{"compound": "Lu2Ni2Pb", "space_group": "I41/amd", "method": "r2SCAN+rVV10", "calculated band gap Eg [eV]": 0.00}
{"compound": "SnF", "space_group": "P6/mmm", "method": "a learned potential, on a structure that the potential relaxed and DFT didn't", "volume of the MLFF-optimized structure without DFT optimization [Å3/atom]": 22.10, "energy of formation ΔEf from a machine-learned interatomic potential at the geometry optimized with that potential rather than DFT [eV atom⁻¹]": -1.585, "ΔE_MLIP vs. competing phases (MLIP-relaxed, not DFT-relaxed) [meV/atom]": 190}